| crystal | space group | system | method | remark | substitution energy E_sub [eV] |
|---|---|---|---|---|---|
| Hg4STe3 | R3m | Cd substituting for Hg (site 4 of 4), 1 in 16 | HSE06 hybrid DFT | doubtful: it includes the strain energy of another functional's geometry | -0.71 |
| rhombohedral Pb₂ZrTiO₆ (lead zirconate titanate 50/50) | R3m | Au at the Pb position (AuPb) (site 2 of 2), site fraction 1/8 | optB86b-vdW | doubtful: it includes the strain energy of another functional's geometry | 4.26 |
| NbNiB | P-62m | Co substituting for Ni, 1 in 9 | DFT (PBEsol) | - | -0.04 |
| tetragonal ordered In₀.₂Ga₀.₈Sb | I4̄ | Hg at the Ga position (HgGa), site fraction 1/12 | DFT (PBEsol) | - | 0.75 |
| ordered GaTe₀.₅S₀.₅ | - | Cd at the Ga position (CdGa) (next to 1 Ga and 3 Te) in a sheet, site fraction 1/18 | MS-PBEl | doubtful: it includes the strain energy of another functional's geometry | 0.82 |
| Ca2AgCu4As3 | C222 | Te substituting for As (4-fold site), 1 in 9 | r2SCAN+SOC | doubtful: it includes the strain energy of another functional's geometry | 0.13 |
| tetragonal AlZn₃Ca | I4mm | In at the Zn position (InZn) (4-fold site), site fraction 1/15 | r2SCAN meta-GGA | - | -0.14 |
| TaTi2C3 | P-3m1 | B substituting for C (next to 3 Ta and 3 Ti), 1 in 12 | r2SCAN meta-GGA | - | 0.64 |